Calculated properties

GdCdTl (P63mc) / DFT (r2SCAN) / mass density 10.15 g/cm³ / energy above the lowest-energy combination of other phases -27 meV per atom / crystal binding energy relative to isolated atoms 2.80 eV/atom / DOS(E_F) 0.14 per eV per atom